4H-silicon carbide, carbon–phosphorus defect pair (C_{Si}–P_{Si}), 4H polytype, charge -1, C1 symmetry, atom: the defect's P, with 4 C as neighbours by DFT (r2SCAN) (remark: further local modes may be missing) => on-site IFC along the stiffest principal axis (rest of the lattice fixed) 38.3 eV/Å², on-site IFC (intermediate axis, other atoms fixed) 29.2 eV/Å², on-site force constant along the softest direction (all other atoms fixed) 27.6 eV/Å²
surface reaction ZrCl4* + AlI2* → AlClI2* + ZrCl3* on Al-terminated D0_23-ZrAl3(110) by r²SCAN+rVV10//rev-vdW-DF2 (remark: the same calculation in rev-vdW-DF2 missed its lab check; close to its periodic image, so may depend on the cell's size) => activation energy relative to the separately adsorbed reactants 1.22 eV
aluminum antimonide (F-43m, No. 216), Sb-on-Al substitution in the Sb core of the 90° partial dislocation (Shockley type), Burgers vector 1/6⟨112⟩, line along ⟨110⟩, glide plane (111), core structure: glide set, with the double-period reconstruction, one defect per 17.5 Å of line by DFT (r2SCAN) (remark: this method missed its lab check in Si) => binding energy to the dislocation in charge state 0 (positive = attractive) 0.97 eV
HZO (Pc, No. 7), lanthanum–tantalum defect pair (La_{Hf}–Ta_{Hf}), polar orthorhombic phase, Hf and Zr in alternate (001) planes, charge +1, spin 1/2, about C1 symmetry, nucleus: O with 2 Hf at 2.03 to 2.15 Å and 1 Zr at 2.16 Å, 4.55 Å from the atom with the most spin by hybrid DFT (HSE06) (remark: a lower, rearranged state exists) => oxygen-17 hyperfine interaction tensor eigenvalue closest to zero 0.31 MHz, oxygen-17 hyperfine interaction tensor eigenvalue with the middle absolute value 0.40 MHz, principal component of A(¹⁷O) with the largest absolute value -11.4 MHz, core-polarization contribution to the ¹⁷O isotropic hyperfine coupling constant 3.23 MHz
amorphous InGaZnO4 with a low mass density of 4.75 g cm⁻³, H atom (neighbours Zn at 1.58 Å (which has 3 O); nearest O at 2.53 and 3.04 Å; H at 1.54 Å) at two interstitial H from a split H2 (charge 0; as one H on metal and a hydroxyl; the metals nearest to either H are Zn at 1.6 Å, Ga at 2.5 Å, Zn at 2.5 Å, Ga at 3.2 Å and In at 3.7 Å) by DFT (r2SCAN) (remark: such values missed their lab check, which had only other elements; a learned potential made the glass) => ²H QCC (C_Q) 0.062 MHz, η (EFG) 0.22
amorphous In-Zn-O with In:Zn = 1:1, In atom (bonded to 5 O; 3.34 Å from the defect) at an O vacancy (charge +2; the missing O was bonded to 3 In and 1 Zn; nearest metals Zn at 1.8 Å, In at 2.5 Å, In at 2.7 Å, In at 2.7 Å and Zn at 3.0 Å) by DFT (r2SCAN) (remark: such values missed their lab check, which had only other elements; a learned potential made the glass; includes a lasting rearrangement of the glass) => ¹¹⁵In quadrupole coupling C_Q (eQV_zz/h) -99 MHz, η (EFG) 0.70
the aqueous conversion of [Ba(NO3)(H2O)8]⁺ (capped square antiprismatic, singlet, ligand bound by 1 O) to [Ba(NO3)(H2O)6]⁺ (dodecahedral, singlet, ligand bound by 2 O), balanced by liquid water; ligand, in any protonation state: nitrate by PBE0-D3(BJ)/SMD//B3LYP-D4 with no outer waters (remark: not checked against measurements) => standard ΔG at 25 °C -12.3 kJ/mol
amorphous indium gallium zinc oxide with an atomic ratio of In:Ga:Zn = 1:4:1, Ga atom (bonded to 5 O at 1.84 to 2.08 Å), sample 8, generated by quenching, no defect introduced by LAK on r²SCAN geometries (remark: such values missed their lab check; a learned potential made the glass) => C_Q(⁷¹Ga) -17.4 MHz
ferroelectric orthorhombic hafnium oxide, lanthanum–lanthanum defect pair (La_{Hf}–La_{Hf}), global-minimum configuration found for each charge state by DFT (r2SCAN) (remark: not checked against measurements) => relaxation volume in charge state 0 27.1 Å^3, rate of change of formation energy with (001) in-plane biaxial tensile strain at charge 0 -497 meV/%, slope of defect formation energy vs. axial tensile strain, uniaxial stress in the [100] direction, q = 0 -142 meV/%
amorphous In-Zn-O with In:Zn = 1:2, H atom (of a hydroxyl; nearest O at 0.967 and 2.26 Å; its O has In at 2.18 Å (which has 6 O), In at 2.19 Å (6 O)) at an O vacancy holding two H (charge +2; as one H on metal and a hydroxyl; the missing O was bonded to 2 In and 2 Zn; nearest metals Zn at 1.9 Å, In at 2.4 Å, Zn at 2.7 Å, In at 2.7 Å and Zn at 3.1 Å) by DFT (r2SCAN) (remark: such values missed their lab check, which had only other elements; a learned potential made the glass) => ²H QCC (C_Q) 0.296 MHz, η (EFG) 0.06
indium phosphide (F-43m, No. 216), periodically ordered alloy containing 1 N_P per 8 P lattice sites, In8P7N (F-43m), uncharged cell, stretched in the [111] direction with all other strains free to relax by DFT (r2SCAN) => d(In–N) of the most stretched bond at tensile strain ε = 10% 2.587 angstrom
monoclinic HfO2(010) between Mo(110) electrodes with 5.6 more O per nm², Hf atom (bonded to 7 O at 1.98 to 2.31 Å; bonded to the added O; 2.7 Å into the monoclinic HfO2(010) from the electrode's outer plane) at interstitial O (1.5 Å outside the electrode's outer plane) in a stack by LAK ΔSCF on r²SCAN geometries (remark: atoms' shifts narrowly missed their lab check; one small model of the interface; without the defect, a final state screened by an electron from the metal, up to 1 eV under the poorly screened one; the frozen core made Hf's shifts 21% too large in test molecules) => Hf 4f core-level shift relative to the same atom in the defect-free structure 0.05 eV
monoclinic HfO2(001) between TiN(111) electrodes, O atom (bonded to 3 Hf at 2.05 to 2.11 Å; 2.5 Å from the defect's centre; 3.3 Å into the monoclinic HfO2(001) from the electrode's outer plane) at interstitial O (0.9 Å outside the electrode's outer plane) in a stack by PBEsol ΔSCF on r²SCAN geometries (remark: atoms' shifts narrowly missed their lab check; one small model of the interface; the shift's zero is unsure by a few tenths of an eV) => O 1s core-level shift relative to the mean binding energy 3 to 5.5 Å from the metal in defect-free monoclinic HfO2(001) -0.23 eV, O 1s core-level shift in the initial-state approximation, referenced to the average over sites 3–5.5 Å from the metal in defect-free m-HfO2(001) -0.23 eV, screening part of the O 1s XPS chemical shift, measured from the mean line position 3–5.5 Å away from the metal in (001)-oriented monoclinic HfO2 with the defect absent 0.00 eV
aqueous cleavage of the P-O bond of PO(OH)2-OPO(OH)2 (a cluster model of phosphosilicate glass) by F⁻, 3 additional explicit water molecules, 1 M etchant, associative mechanism by PBE0-D3(BJ)/SMD//B3LYP-D4 (remark: this method missed its lab check) => log10 of the reaction rate per bond in 1/s from the Eyring equation at 25 °C with 1 M etchant -4.4
Zn-decorated Σ7 twist boundary on (111) in face-centered cubic Cu, solute coverage 0.86 atoms/nm² by DFT (PBEsol) (remark: the same calculation in r2SCAN missed its lab check) => min. E_seg, E(most stable segregation site) − E(most stable site in bulk Cu) -0.07 eV
H2O adsorbed on F-precovered Rh(111) with 11.9 F atoms per nm², A = 1.01 nm² by optB88-vdW//rev-vdW-DF2 (remark: the same calculation in rev-vdW-DF2 missed its lab check on clean surfaces) => energy of adsorption (negative = exothermic) -1.52 eV, ΔE_ads relative to the clean surface (positive = weaker adsorption) -1.00 eV